Computed values

| Compound | Symmetry | Functional | Formation energy [eV/atom] |
|---|---|---|---|
| La3O3(BO3) | Amm2 | r2SCAN | -3.45 |
| orthorhombic Na₂AuAs | Cmcm | PBE | -0.50 |